DFT results

Compound, Symmetry, Case, Functional, Remark, Result
the gas-phase protolysis Rh(CH3O)F5 + CH3OH → Rh(CH3O)2F4 + HF, -, -, PW6B95-D3(BJ)//ωB97X-D3(BJ), the same calculation in ωB97M-V missed its lab check on transition metals' reaction enthalpies; spin-contaminated; a ground state's spin is unsure, enthalpy change of the reaction at 298 K -122.9 kJ mol⁻¹
wurtzite ZnO, -, "substitutional C impurity at the O site (C_O), total spin moment of 0 μB in the +4 charge state and 1 μB in the +3 charge state", r²SCAN, "the same atoms are lower as another defect; one charge is never the lowest (negative U); an unsure charge correction; from an extrapolated curve; such barriers missed their lab check, and real ones can be far lower", "ΔEb for electron capture, q = +4 (classical, from potential energy curves along the configuration coordinate) 0.00 eV; nonradiative electron capture barrier in the Marcus approximation, charge state +4 before capture 0.00 eV; Marcus barrier for hole capture in charge state +3 0.11 eV"
Co on Ru(0001)-supported pseudomorphic bilayer Al (one adatom), -, -, r2SCAN+rVV10, "not checked against measurements; the adatom is metastable, as it's lower once it enters or rearranges the surface; the added element's arrangement is assumed", "hopping diffusion barrier E_hop along the lowest-barrier direction 0.171 eV; Ea (exchange mechanism, adatom with surface atom) 0.000 eV"
beta-Ga2O3, C2/m, "complex of a substitutional Zn impurity at the Ga site and a native Ga interstitial (Zn_Ga–Ga_i), ground-state structure at each charge state q", DD-r2SCAN, not checked against measurements, "trace of the relaxation volume tensor for q = +2, EF at the VBM 14.8 Å3; V_rel (q = +2, EF = CBM) 29.2 Å3; ∂E^f/∂ε_biax, (001) plane, tensile ε > 0, q = +2, EF = VBM -184 meV/%; strain derivative of the defect formation energy under uniaxial tension along [100], charge state +2, Fermi level at the VBM -120 meV/%"
m-ZrO2, -, "complex of a substitutional N impurity at the O site and a substitutional N impurity at the O site (N_O–N_O), charge +2, spin 1, on the O site with 3 Zr at a mean 2.09 Å and the O site with 3 Zr at a mean 2.09 Å, about C1 symmetry, nucleus: Zr with 6 O at 2.08 to 2.26 Å and 1 N at 2.29 Å, 3.04 Å from the atom with the most spin", HSE06, the ground state is unsure, f-electron spin density integrated over the atomic PAW sphere 0.001 electrons
"holmium-doped ZrO2, monoclinic P21/c polymorph, 12.5% cation-site substitution, 3.12% of O sites vacant as compensation", -, "cell and ions relaxed to zero stress, single Zr28Ho4O62 SQS cell", r²SCAN, not checked against measurements, ⟨ε∞⟩ 4.70
"fluorinated rutile SnO2(110), with 9.3 F per nm²", -, "reaction Sn* + 4 F* + 4 SiH4(g) → Sn vacancy + SnH4(g) + 4 SiH3F(g) at a top Sn atom (originally bonded to 5 O and 1 F), 1.29 nm² cell", RPBE//r2SCAN+rVV10, r2SCAN+rVV10 missed its lab check on which materials etch; sensitive to the slab's thickness; the last uptake includes an O atom's return to its site, "overall reaction energy, normalised to the number of atoms removed -0.03 eV"
Ir in place of one Al atom 5.3 Å below the Al-terminated Al3Ta(110) surface, -, -, BEEF-vdW on rescaled rev-vdW-DF2 geometries, the same calculation in rev-vdW-DF2 missed its lab check on pure metals, "substitutional formation energy E_form (Ir supplied by solid iridium, Al removed to solid aluminum) -0.15 eV"
initially pristine α-quartz SiO2(0001) siloxane surface in which 1.4 oxygen atoms per nm² have each been exchanged for 2 Cl, -, 1.44 nm^2 surface supercell, HSE06//r2SCAN+rVV10, "a rebuilt layer, which a real surface needn't reach", valence band maximum of the slab's upper half relative to vacuum -9.30 eV; vacuum-referenced CBM projected on the upper half of the slab -1.49 eV
decomposition of surface-bound CH3CH2OH to surface-bound CH3CH2O and H on Mo(110) with 1.7 coadsorbed C6H6 per nm², -, cell cross-section 1.75 nm^2, harmonic transition-state theory on RPBE//rev-vdW-DF2, "the reactant is unbound in this method, so this means little", decadic logarithm of the forward rate coefficient in s⁻¹ at 200 °C 12.8; decadic logarithm of the forward rate coefficient in s⁻¹ at 300 °C 12.8; decadic logarithm of the forward rate coefficient in s⁻¹ at 400 °C 12.9
ordered AlSb0.75As0.25, P-43m, "H in an interstitial position (H_i), alloy with an ordered atomic arrangement", r2SCAN+rVV10, -, hydrogen Bader net charge at a total defect charge of +1 -0.41 e; hydrogen Bader net charge at a total defect charge of -1 -0.84 e
RhSi, P213, "(110) surface, B20 structure, 16.6 Å slab, relaxed in the 1×1 cell, cut between atomic planes 0.44 Å apart, with Si outermost on both sides, for the Rh atom 1.41 Å below the outermost atom", r²SCAN, -, outward relaxation relative to the bulk-terminated position 0.08 Å; lateral atomic relaxation from the bulk-truncated position 0.03 Å; QTAIM atomic charge -0.81 e; nearest Rh–Si separation 2.402 Å
first transition state in the aqueous cleavage of the Si-N bond of Si(NH2)2-NH in the ring Si(NH2)2NH(SiH2NH)3 (a cluster model of silicon nitride) by OH⁻, -, "3 further explicit waters, etchant at 1 mol/L, associative path; at this point: Si-O forms", ωB97M-V/SMD//B3LYP-D4, -, Wiberg index of the scissile Si–N bond to the leaving group 0.74; central Si atomic charge (IAO) 1.70 e; intrinsic atomic orbital (IAO) charge of the departing nitrogen -1.18 e; Wiberg bond order of the Si–O bond being formed 0.18
Si/Ti-terminated (131) surface of C54-structured TiSi2 containing one Mg-on-Si point defect at a depth of 4.6 Å, -, axes chosen so that a < b < c, rev-vdW-DF2, -, height h of Mg above the top atoms of the bare surface -4.54 Å; off-site relaxation distance of magnesium 0.04 Å; nearest-neighbor Mg–Si distance 2.61 Å; nearest-neighbor Mg–Ti distance 2.65 Å; Bader charge on Mg 1.43 e; largest shift in a host atom's position 0.18 Å
amorphous Ga-Zn oxide (Ga:Zn = 1:5), -, "O atom (neighbours Ga at 1.87 Å (which has 4 O), Zn at 1.99 Å (4 O), Zn at 2.01 Å (3 O), Zn at 2.05 Å (5 O); 3.15 Å from the defect) at an O vacancy holding one H (charge +1; as H on metal; the missing O was bonded to 2 Ga and 1 Zn; nearest metals Ga at 1.7 Å, Zn at 2.0 Å, Ga at 2.9 Å, Zn at 3.1 Å and Ga at 3.4 Å)", HSE06 ΔSCF on r2SCAN geometries, "not checked against measurements; a learned potential made the glass; without the cell's charged background, about 0.2 eV higher per unit of positive charge", ΔEB(O 1s) with respect to the pristine-film O average 0.42 eV
amorphous In-Ga-Zn oxide (In:Ga:Zn = 1:2:1), -, "Ga atom (bonded to 4 O; 3.76 Å from the defect) at interstitial H (charge -1; as a hydroxyl; nearest metals Zn at 2.5 Å, Zn at 2.5 Å, Ga at 2.6 Å, Ga at 2.6 Å and Ga at 2.9 Å)", r²SCAN, "not checked against measurements; a learned potential made the glass; metals trap two of the electrons, and in HSE06 such forms are almost never as stable as charge +1; includes a lasting rearrangement of the glass; without the cell's charged background, about 0.2 eV higher per unit of positive charge; with the core hole its sign may differ", Ga 1s XPS binding energy shift (initial-state approximation) referenced to the mean of all Ga sites in the defect-free film 0.03 eV; initial-state ΔBE(Ga 1s) vs. the same atom without the defect 0.12 eV
ordered Hf0.5Zr0.5O2, Pc, "substitutional Sc impurity at the Hf site (Sc_Hf), polar orthorhombic phase, Hf and Zr in alternate (001) planes, charge 0, spin 1/2, about C1 symmetry, nucleus: O with 2 Hf at 2.03 to 2.22 Å and 1 Zr at 2.16 Å, 2.58 Å from the atom with the most spin", r2SCAN on HSE06 geometries, "a lower, rearranged state exists", ¹⁷O CQ 1.91 MHz; atomic spin population (Voronoi partitioning) 0.110 electrons
the reaction Al(iPr-amd)I2* → Al(iPr-amd)I* + I* on Al/Cu-terminated η2-CuAl(001) (axes b < c < a), -, "iPr-amd: N,N'-diisopropylacetamidinate", harmonic transition-state theory on r2SCAN+rVV10//rev-vdW-DF2, "the same calculation in rev-vdW-DF2 missed its lab check on barriers; no saddle, as the path falls straight to the products", "decadic logarithm of the forward rate coefficient in s⁻¹ at 200 °C 12.7; decadic logarithm of the forward rate coefficient in s⁻¹ at 300 °C 12.7; decadic logarithm of the forward rate coefficient in s⁻¹ at 400 °C 12.6; log10(k_rev/s⁻¹) at 300 °C, per site at unit coverages 9.8; log10 of the reactive uptake coefficient per gas-surface collision at T = 300 °C 0.0"
the gas-phase ligand exchange SiH2Br2 + AlH3 → SiH3Br + AlH2Br, -, -, ωB97X-D3(BJ), -, distance between the Si and Br atoms of the reacting bond in the first reactant 2.20 Å; Si–Br Mayer bond order in the first reactant (reacting bond) 1.18; Hirshfeld charge of Si in the first reactant 0.30 e; length of the reacting Al–H bond in the second reactant 1.59 Å; BO_Mayer(Al–H) of the reacting bond in reactant 2 0.95; Hirshfeld charge on Al in the second reactant 0.49 e
elementary step CH4* → CH3* + H* on Al3Sc(111) (Al/Sc termination) precovered with 8.6 CH3 nm⁻², -, cell cross-section 1.16 nm^2, rev-vdW-DF2, not checked against measurements, ΔE_rxn (species adsorbed separately) 0.88 eV
ordered Ga0.875Al0.125As, F-43m, "substitutional Cd impurity at the Al site (Cd_Al), ordered structure, atoms exchanged with the bulk elements", HSE06, not checked against measurements, defect formation energy at mid-gap 1.34 eV; most stable charge state with the Fermi level at midgap -1 e; formation energy at the VBM for charge state 0 1.96 eV; formation energy at the VBM for charge state -1 2.09 eV
pristine (0001) facet of β-phase Si3N4, -, "etch step CHF3(g) → CHF (on 1 N) + 2 F (each on 1 Si), with the surface's Si-N parted, and Si-N and Si-N formed (CHF3 breaking its C-F bond), supercell cross-section 1.50 nm²", r2SCAN+rVV10, "the surface is metastable, as it has a lower form; so low a frequency is only rough", TS imaginary frequency (lower bound) 62 cm^-1
the reaction CH3CH(CH3)OH* → CH3CH(CH2)OH* + H* on Rh(111) precovered with 2.5 Me-amd per nm², -, "1.57 nm² cell, Me-amd: N,N'-dimethylacetamidinate", r2SCAN+rVV10//rev-vdW-DF2, the same calculation in rev-vdW-DF2 missed its lab check on clean surfaces' barriers; the slab's lower magnetic state isn't used, "intrinsic activation energy of the surface step, from the adsorbed reactant 0.72 eV"
the reaction CH3OH* + F* → CH3O* + HF* on Ir(100), -, -, r2SCAN+rVV10//rev-vdW-DF2, the same calculation in rev-vdW-DF2 missed its lab check; a lower minimum lies just before the saddle; the top lies below the separated reactants or products, reaction barrier referenced to the separately adsorbed reactants 0.05 eV